| Compound | Symmetry | Case | Theory | Result |
|---|---|---|---|---|
| TiC | P6/mmm, #191 | - | r2SCAN | density of electronic states g(E) within roughly 0.2 eV on either side of the Fermi level 0.355 states/eV per atom; direction-averaged Drude plasma frequency 5.016 eV; ħω_p,ab 5.218 eV; Drude plasma energy ħω_p along the c axis 4.584 eV; direction-averaged ρλ 11.08 10⁻¹⁶ Ω m²; basal-plane ρλ 10.53 10⁻¹⁶ Ω m² |
| RuHf2Zr | P4mm, #99 | lattice fixed to that of ZrTa2Ru | rev-vdW-DF2 | density of electronic states g(E) within roughly 0.2 eV on either side of the Fermi level 1.007 states/eV per atom; average band velocity magnitude at E_F 3.935 10⁵ m/s |
| CdAuNi2 | P4/mmm, #123 | - | HSE12s | density of electronic states g(E) within roughly 0.2 eV on either side of the Fermi level 0.300 states/eV per atom; average band velocity magnitude at E_F 6.436 10⁵ m/s |
| BaAu2ZnGa | I-4m2 | - | HSE06 | density of electronic states g(E) within roughly 0.2 eV on either side of the Fermi level 0.420 states/eV per atom |
| 1T-TaSe2 | - | - | rVV10 | density of electronic states g(E) within roughly 0.2 eV on either side of the Fermi level 0.557 states/eV per atom; average band velocity magnitude at E_F 4.913 10⁵ m/s |
| Ga2CaSi2 | P-3m1, #164 | - | MS-B86bl | density of electronic states g(E) within roughly 0.2 eV on either side of the Fermi level 0.169 states/eV per atom |
| AuMnS2 | R-3m | - | LDA+SOC | density of electronic states g(E) within roughly 0.2 eV on either side of the Fermi level 0.298 states/eV per atom; maximum local spin moment 1.895 Bohr magnetons; largest single-atom μ_orb (magnitude) 0.024 Bohr magnetons |
| ZnHf4C2S | P-6m2, #187 | - | PBEsol | density of electronic states g(E) within roughly 0.2 eV on either side of the Fermi level 0.489 states/eV per atom; modulus of rigidity (Hill average) 87.39 GPa; Hill Young's modulus E_H 219.7 GPa; C11 309.6 GPa; C12 81.77 GPa; C13 82.22 GPa |
| NaO3 | Imm2, #44 | - | AM05 | density of electronic states g(E) within roughly 0.2 eV on either side of the Fermi level 0.350 states/eV per atom; average band velocity magnitude at E_F 2.150 10⁵ m/s |
| AgInAu | Ima2 | - | AM05 | density of electronic states g(E) within roughly 0.2 eV on either side of the Fermi level 0.269 states/eV per atom |
| B4N2PAs | R3m, #160 | +0.8% [11-20] uniaxial strain | AM05 | density of electronic states g(E) within roughly 0.2 eV on either side of the Fermi level 0.026 states/eV per atom |
| CuRu4Ti3 | R-3m, #166 | - | PBEsol | density of electronic states g(E) within roughly 0.2 eV on either side of the Fermi level 0.694 states/eV per atom; modulus of rigidity (Hill average) 95.43 GPa; Hill Young's modulus E_H 251.8 GPa; C11 366.1 GPa; C12 180.3 GPa; C13 153.7 GPa |
| PtMgLaGe2 | I-4m2, #119 | - | r2SCAN+SOC | density of electronic states g(E) within roughly 0.2 eV on either side of the Fermi level 0.256 states/eV per atom |
| ZnAg2AsS4 | I-42m, #121 | - | PBEsol | density of electronic states g(E) within roughly 0.2 eV on either side of the Fermi level 0.333 states/eV per atom; modulus of rigidity (Hill average) 8.29 GPa; Hill Young's modulus E_H 23.88 GPa; C11 78.14 GPa; C12 57.93 GPa; C13 62.53 GPa |
| AuAgZn8 | P2/m, #10 | - | BEEF-vdW | density of electronic states g(E) within roughly 0.2 eV on either side of the Fermi level 0.303 states/eV per atom |
| ZnSbAs | P3m1, #156 | lattice fixed to that of HgSbAs | r2SCAN+D4 | density of electronic states g(E) within roughly 0.2 eV on either side of the Fermi level 0.362 states/eV per atom; average band velocity magnitude at E_F 8.193 10⁵ m/s |